First-principles data

| Formula | Space group | Theory | Computed band gap [eV] |
|---|---|---|---|
| CaSn$_2$O$_5$ | Cmcm | HSE06 | 3.23 |
| BaRh2SnO6 | Cmcm | HSE06 | 3.79 |